With r2SCAN+rVV10, we obtain for YbHAt (space group No. 129) an area-normalized exfoliation energy of 17.6 meV/Å², an exfoliation energy of 47 meV/atom and an ionization potential of the 2D sheet of 3.40 eV.